Computed values

hexagonal Co (space group #194), pulled along [0001] under a steady isostatic pressure of 8 GPa, otherwise free to deform, stress and strain zeroed after pressurization
functional: PBEsol
volume change at 1% tensile strain: 0.6 %
volume change at 2.5% tensile strain: 1.4 %
volume change at 5% tensile strain: 3.0 %
volume change at 7.5% tensile strain: 4.6 %
volume change at 10% tensile strain: 6.2 %

gaseous As(NH2)(OtBu)2, name: aminobis(tert-butoxy)arsine
functional: PBE0-D3(BJ)//ωB97X-D3(BJ)
remark: not checked against measurements; the ion is at best metastable
electron affinity E(optimized neutral) − E(optimized anion): -0.09 eV
anion VDE: 1.71 eV

amorphous mixed oxide of indium, gallium and zinc in the atomic proportions 2:3:1, Ga atom (with a share of the trapped electrons; neighbours O at 1.89, 1.91 and 2.04 Å; nearest metal Zn at 2.62 Å; 1.51 Å from the defect) at an O vacancy (charge 0; the missing O was bonded to 2 Ga and 1 Zn; nearest metals Ga at 1.5 Å, Zn at 1.8 Å, In at 2.5 Å, Ga at 3.0 Å and Zn at 3.2 Å)
functional: r2SCAN
remark: a learned potential made the glass
change in s-orbital occupation in the atomic sphere relative to the same atom in the defect-free structure: 0.13

amorphous mixed oxide of indium, gallium and zinc in the atomic proportions 1:3:6, Zn atom (bonded to 4 O; 1.99 Å from the defect) at an O vacancy (charge 0; the missing O was bonded to 1 Ga and 3 Zn; nearest metals Zn at 1.5 Å, Ga at 1.6 Å, Zn at 2.0 Å, Zn at 2.7 Å and Zn at 3.5 Å)
functional: r2SCAN
remark: not checked against measurements; a learned potential made the glass; with the core hole its sign may differ
initial-state Zn 1s binding energy relative to the average for zinc in the defect-free film: 0.71 eV
change in the atom's initial-state Zn 1s binding energy on introducing the defect: 0.33 eV

P63mc AlN containing 1.3×10²¹ cm⁻³ of Te_N substitutional defects (2.78% of N sites), periodic neutral doping, host r2SCAN lattice, single mirror plane at the site, without spin-orbit coupling
functional: TASK on r2SCAN geometries
remark: not checked against measurements; the valence band edge is ill-defined
computed mean position of the majority-spin Te p level in the band gap with respect to the valence band top: 0.58 eV
computed lower edge of the majority-spin Te p in-gap level relative to the valence band maximum: 0.34 eV
computed top of the majority-spin Te p level in the gap above the valence band edge: 1.04 eV
fractional occupation of the in-gap Te p level in the majority spin channel: 100 %
localisation on Te of the majority-spin Te p defect level in the gap: 41 %

adsorbate-free Rh(111), Cl atom (bonded to Mo) of intact adsorbed MoCl5, adsorbate coverage of 1.01 per nm²
functional: r2SCAN+rVV10
remark: includes a rearrangement of the slab
Cl–Mo bond length: 2.33 angstrom
vertical distance above the highest heavy atom of the adsorbate-free surface: 4.5 angstrom

CH₃CHI adsorbed on Cl-precovered Ru(0001) with 5.9 Cl atoms per nm², 1.02 nm² surface supercell
functional: rev-vdW-DF2
shortest C-Ru distance (adsorbate C, surface Ru): 2.09 angstrom
shortest I-Ru distance (adsorbate I, surface Ru): 2.70 angstrom
carbon–hydrogen bond length in the adsorbate: 1.10 angstrom
C–C bond length in the adsorbate: 1.50 angstrom
carbon–iodine bond length in the adsorbate: 2.37 angstrom

Si(100)-(2×1):Cl with one Cl on each dimer atom, etch step Cl(g) → Cl (on its neighbour Si), with the surface's Si-Si parted (the first reaction of Cl• near the Si-Si dimer bond of (*O)(*Si)(*SiCl)SiCl; O inserted in one of its back bonds), surface unit cell of 1.18 nm²
functional: r2SCAN+rVV10
new Si–Cl bond length in the product: 2.10 angstrom

amorphous In-Ga mixed oxide with a molar In-to-Ga ratio of 1:2, O atom (bonded to 3 In; 3.53 Å from the defect) at an O vacancy holding one H (charge -1; as H on metal; the missing O was bonded to 3 Ga; nearest metals Ga at 1.6 Å, In at 2.2 Å, Ga at 2.3 Å, Ga at 2.9 Å and Ga at 3.4 Å)
functional: HSE06 on r2SCAN geometries
remark: such values missed their lab check; a learned potential made the glass; metals trap two of the electrons, and in HSE06 such forms are almost never as stable as charge +1; the sign means little, as η is near 1
¹⁷O quadrupole coupling constant (C_Q): 5.61 MHz

MgO, (V_Mg–B_Mg) defect complex, charge 0, spin 1/2, about Cs symmetry, nucleus: O with 5 Mg at 2.13 to 2.23 Å, with the most spin
functional: r2SCAN on HSE06 geometries
remark: HSE06, which gave the structure, may spread the hole too far
e²qQ/h for ¹⁷O: -10.4 MHz
atomic spin population (Voronoi partitioning): 0.574 electrons

CH₃N(CH)CH on Al/Ru-terminated RuAl(110)
functional: rev-vdW-DF2
shortest C-Ru distance (adsorbate C, surface Ru): 1.93 angstrom
length of the longest C-H bond within the adsorbed species: 1.11 angstrom
length of the longest C-N bond within the adsorbed species: 1.48 angstrom

hydroxylated m-HfO₂(1̄11) with terminal and bridging OH coverages of 2.3 and 2.3 nm⁻², C atom (in C12H30N4W; bonded to 3 H and N; C-N 1.47 Å; one of 3 alike) of reacted W(NtBu)2(NMe2)2 (turned into C12H31N4OW (with OH from the slab, on Hf and O)), adsorbate coverage of 0.57 per nm²
functional: r2SCAN on r2SCAN+rVV10 geometries
remark: other products may be lower
ground-state Bader charge of C: 0.33 e
q_Bader(C) with the core hole (hole charge included): -0.80 e
change in adsorbate Bader electron population from the ground state to the core-hole state (overestimates electron transfer): 0.14
spread of initial-state C 1s binding-energy shifts over like sites (maximum minus minimum): 0.49 eV

vacant Si site near the boundary between Al₂O₃ and a Si(001) substrate, Al₂O₃/Si(001) interface 1 at the upper face of the Si, 8.6 Å deep in Si, site with Si coordination number 4
functional: HISS
remark: one site in one model; one charge is only metastable; a nearby site is lower; a lower state of another sort isn't counted; the same calculation in HSE06 missed its lab check
trap energy E_T − E_V for the +2/+1 transition, referenced to the Si valence band: -0.18 eV

clean Cu₂O(111), surface Cu atom (bonded to H and O, and to Si of the adsorbate; 0.7 Å below the adsorbate-free surface's top heavy atom) beside reacted trisilylamine (split into H8NSi3 (on Cu and O) and H (on Cu)), adsorbate coverage of 0.81 per nm²
functional: PBEsol ΔSCF on r2SCAN+rVV10 geometries
remark: its lab check passed, but had no case like this; another termination may be more stable; the surface is metastable, as it has a lower form; its calibration, in a metal, may not carry over; other products may be lower; less sure for a transition metal in a compound
binding energy E_b of the copper 2p3/2 level with respect to the vacuum level of the surface without adsorbates (calibrated to one measured line): 937.98 eV

amorphous In-Zn mixed oxide with a molar In-to-Zn ratio of 1:5, Zn atom (bonded to 3 O and 1 H; to 4 O without the defect; 1.86 Å from the defect) at an O vacancy holding two H (charge 0; as two H on metals; the missing O was bonded to 4 Zn; nearest metals Zn at 1.7 Å, Zn at 2.0 Å, Zn at 2.1 Å, Zn at 2.6 Å and In at 3.1 Å)
functional: HSE06 on r2SCAN geometries
remark: such values missed their lab check; a learned potential made the glass
C_Q(⁶⁷Zn): 31.0 MHz

amorphous mixed oxide of indium, gallium and zinc in the atomic proportions 4:1:1, O atom (of a hydroxyl; neighbours Ga at 1.92 Å (which has 5 O), In at 2.08 Å (5 O); H at 0.980 Å; 0.98 Å from the defect) at interstitial H (charge +1; as a hydroxyl; nearest metals Zn at 2.3 Å, Ga at 2.5 Å, In at 2.6 Å, In at 3.4 Å and In at 3.4 Å)
functional: r2SCAN ΔSCF
remark: a learned potential made the glass; includes a lasting rearrangement of the glass; without the cell's charged background, about 0.2 eV higher per unit of positive charge
core-electron binding energy shift ΔCEBE of O 1s from the O mean in the defect-free film: 1.61 eV